Computed values

At the hybrid DFT (HSE06) level, CeCuOSe in P4/nmm (remark: doubtful) shows a computed band gap of 2.34 eV.